First-principles data

Q: What does r²SCAN+rVV10 give for a free-standing (001) slab of polar orthorhombic (Pca21) Hf₀.₅Zr₀.₅O₂ with 6 cation layers (polar axis c, Hf and Zr in alternate planes, 1×2 cell, with 2 × (OH⁻ added on the positive face and H⁺ added on the negative face), doped with 1 Ti for Hf per 53 Å² cell, dopants in the middle layers) (remark: not checked against measurements)?
A: The mean CN_eff(Ti) is 5.1, the average Ti bond length is 1.971 angstrom, the average Bader charge of Ti is 2.33 e and the mean bond-vector change far from the dopant atoms is 0.02 angstrom.